Computed values

* amorphous SiO₂ surface with 4.1 OH groups per square nanometer, reaction O-H* + O-SnMe(NMe2)2* → (O)2SnMe(NMe2)* + HNMe2 (later ligand exchange; following O-H* + SnMe(NMe2)3 → O-SnMe(NMe2)2* + HNMe2; the grafted Sn is bonded to one O of the surface), 1.45 nm² cell: transition-state theory on RPBE//r²SCAN+rVV10 (remark: r2SCAN+rVV10 missed its lab check on barriers; a higher saddle may lie on the way; one patch of a glass that a learned potential made) decadic logarithm of the unimolecular rate constant in s⁻¹ for barrier crossing at 100 °C 10.0, decadic logarithm of the unimolecular rate constant in s⁻¹ for barrier crossing at 200 °C 10.4, decadic logarithm of the unimolecular rate constant in s⁻¹ for barrier crossing at 300 °C 10.7, decadic logarithm of the unimolecular rate constant in s⁻¹ for barrier crossing at 400 °C 10.9
* H-covered Si(110) surface, apart from the reacting sites, reaction Cl* + H* → HCl(g) (recombinative desorption) at two top atoms that face each other across a trough (Si-Cl and Si-H), 1.25 nm² cell: transition-state theory on HSE06-D3(BJ)//r²SCAN+rVV10 (remark: r2SCAN+rVV10 missed its lab check on barriers; the products lie above the transition state) common logarithm of the reaction rate constant over the barrier (s⁻¹) at T = 400 °C -7.5, common logarithm of the reaction rate constant over the barrier (s⁻¹) at T = 600 °C -2.5, common logarithm of the reaction rate constant over the barrier (s⁻¹) at T = 800 °C 0.6, common logarithm of the reaction rate constant over the barrier (s⁻¹) at T = 1000 °C 2.8
* β-Si3N4(0001) with 6.0 F and 6.0 NH per nm², ligand transfer F* + Hhfac → hfac* + HF, which hands hfac to a top Si atom (originally bonded to 3 N and 1 F), 1.50 nm² cell: transition-state theory on rev-vdW-DF2//r²SCAN+rVV10 (remark: r2SCAN+rVV10 missed its lab check on barriers) log10 k (k in s⁻¹) at 150 °C, starting from the adsorbed state -12.0, log10 k (k in s⁻¹) at 250 °C, starting from the adsorbed state -7.3, log10 k (k in s⁻¹) at 350 °C, starting from the adsorbed state -4.1